First-principles data

formula & space group & system & method & remark & surface formation energy [J m-2] \\
\hline
CoBO3 & R-3c & (10-17)-oriented surface, no spin & r2SCAN & may be polar & 1.9 \\